At the HSE06 level, hexagonal CaPd₂Ga₃ [#191] (remark: without LO-TO splitting) shows a highest-frequency Γ mode without LO–TO splitting of 253 cm-1.
At the GGA-PBEsol level, Pt3Rh [Pm-3m] shows a mean density of states in a window of roughly ±0.2 eV centred on EF of 1.794 states/eV per atom, a Drude ħω_p (rms average over x, y and z) of 8.351 eV and a bulk resistivity × MFP, directional mean of 3.484 10⁻¹⁶ Ω m².
According to GGA-PBEsol, orthorhombic Sr₂Bi₂Se₇ [#74] has a formation enthalpy of -0.76 eV atom⁻¹.
According to rVV10, tetragonal Ba₂ScAsS₂O₄ [#139] (remark: doubtful: it includes the strain energy of another functional's geometry) has a formation enthalpy of -2.06 eV atom⁻¹.
At the HSEsol level, monoclinic In₂AsAlSb₄ [#6] shows a computed energy gap of 0.00 eV.
At the HSE06 level, ZrNbW2Ge2 [P4mm] shows an average volume per atom of 16.9 Å3/atom.
According to OFR2, rhombohedral ScAuTe₂ [#166] has an average volume per atom of 31.7 Å3/atom.
At the HISS level, tetragonal LuScCu₄O₈ [#82] shows a mean density of states in a window of roughly ±0.4 eV centred on EF of 0.123 states/eV per atom, a spin polarization P close to the Fermi level of 100 %, a maximum site-projected spin moment of 0.522 μ_B and an alloy formation enthalpy from the I41/a parent compounds ScCu₂O₄ and LuCu₂O₄ of 2.143 meV per atom.
At the r²SCAN level, tetragonal CaYNi₂ [#123] (at the lattice parameters of CaYPt₂) shows a mean density of states in a window of roughly ±0.2 eV centred on EF of 0.600 states/eV per atom and a Fermi velocity averaged over the Fermi surface of 4.552 10⁵ m/s.
According to WC, rhombohedral YSc₂AlN₄ [#166] ((10-10) in-plane biaxial strain of +1.6%) has a computed lowest direct bandgap of 1.135 eV.
According to optB86b-vdW, L12 TiAl3 [Pm-3m] (+4.5% shear strain between [110] and [001]) (remark: without LO-TO splitting) has a highest-frequency Γ mode without LO–TO splitting of 363 cm-1.
At the HSE06 level, monoclinic Sc₆As₂PS₃ [#12] shows a mean density of states in a window of roughly ±0.4 eV centred on EF of 0.323 states/eV per atom.
According to SG4, monoclinic TiRhZn [#15] has a formation enthalpy of -0.54 eV atom⁻¹.
According to GGA-PBEsol, tetragonal ZrPbTe [#129] (remark: without LO-TO splitting) has a highest-frequency Γ mode without LO–TO splitting of 200 cm-1.
At the HISS level, orthorhombic LaCo₃Pd₂ [#65] (uniaxial ε_[010] = -3%, ε⊥ = 0) shows a mean density of states in a window of roughly ±0.2 eV centred on EF of 0.281 states/eV per atom, a spin polarization P close to the Fermi level of -8.83 %, a maximum site-projected spin moment of 2.217 μ_B, a total energy per atom referenced to zero strain of 8.309 meV per atom and a uniaxial stress (tension positive) of -5.158 GPa.
According to HSE06, tetragonal ordered In₀.₂₅Ga₀.₅Al₀.₂₅As [#82] has a mass density of 4.982 g/cm³, an average nearest-neighbour interatomic distance of 2.483 Å, a unit-cell parameter a of 5.791 Å, a unit-cell parameter c of 11.55 Å and an avg. NN distance at the As site (4 neighbors) of 2.507 Å.